Computed values

compound, symmetry, case, theory, remark, result
Pb₅S₃SeTe, "Imm2, No. 44", "neutral selenium interstitial, 30-atom cell", r2SCAN, -, largest displacement magnitude among host-lattice atoms 1.156 Å
CaCu2O4, Pmna, -, SevenNet-0+D3(BJ) (machine-learned potential), -, E_form -1.30 eV atom⁻¹
Ba₄Mg₂RhCu, "P6̄m2, No. 187", -, r2SCAN, -, mean density of states in a window of roughly ±0.4 eV centred on EF 0.830 states/eV per atom
CaIn₂SnTe₄, "P2/m, No. 10", "neutral tin interstitial, 32-atom cell", r2SCAN, -, mean density of states in a window of roughly ±0.4 eV centred on EF 0.349 states/eV per atom
La₄NiPdN₄, "Cmmm, No. 65", -, r2SCAN, -, mean density of states in a window of roughly ±0.4 eV centred on EF 0.287 states/eV per atom; shear modulus (VRH average) 53.77 GPa; modulus of elasticity (Hill average) 140.1 GPa; enthalpy of mixing ΔH_mix from the I4/mmm end members La₂NiN₂ and La₂PdN₂ 11.36 meV/atom; VRH Poisson's ratio 0.303; longitudinal wave velocity of the polycrystalline aggregate 5.073 km s⁻¹
Ta₂NbSbO₁₀, "Cm, No. 8", "nitrogen dopant on an oxygen site (site 2 of 8), 10% N", PBE0, -, computed widest DOS gap near the Fermi level EF 2.967 eV; computed energy separation between the highest filled and lowest empty states 2.967 eV; total magnetic moment per cell 1 Bohr magnetons; maximum site-projected spin moment 0.579 Bohr magnetons
L12 NbRu3, Pm-3m, "Al substituting for Ru, 1 in 24", r2SCAN, -, "lattice constant a 3.874 Å; doped-site bond distance d_avg, averaged over the 12 nearest neighbours 2.765 Å; relative change in volume per atom 0.191 %"
ScSeCl, Pmmn, "sheet, 2 layers", LDA, -, conduction band minimum below the vacuum level 4.72 eV
Ga5N2As3, C2, "neutral Ga interstitial, 30-atom cell, from the pure elements", vdW-DF2, doubtful: it includes the strain energy of another functional's geometry, E_f 4.87 eV
NaH₂S₂O₄, "C2, No. 5", "selenium dopant on an oxygen site (site 3 of 4), 12.5% Se", PBEsol, -, computed widest DOS gap near the Fermi level EF 2.772 eV; computed energy separation between the highest filled and lowest empty states 2.772 eV
La₂Ir, "P3̄m1, No. 164", "(101̄0) facet, 7.3 Å film", vdW-DF, -, electron work function 1.73 eV
Ti2In5, -, "(100) film, about 10 Å thick, with Cd for the outermost In", HSE12s, doubtful, mean density of states in a window of roughly ±0.2 eV centred on EF 0.418 states/eV per atom